First-principles data

Crystal & System & Method & Remark & -1/-2 trap level above the valence band edge of amorphous Si₃N₄ [eV] & Separation between the amorphous Si₃N₄ conduction-band edge and the -1/-2 trap level, EC − Et [eV] & -1/-2 trap level above the valence band edge of amorphous SiO₂ [eV] & Separation between the amorphous SiO₂ conduction-band edge and the -1/-2 trap level, EC − Et [eV] \\
\hline
interstitial O atom in the vicinity of the SiO₂/Si₃N₄ interface & on the amorphous SiO₂ side of interface 1 at 5.8 Å, 1 O + 1 Si neighbours in the 0 state and 2 Si in the -2 state & HSE06 & one site in one model; one charge is only metastable; the defect moves or rebonds away from this site; its depth differs with its charge; this method missed its lab check & -0.44 & 4.89 & 1.94 & 5.53 \\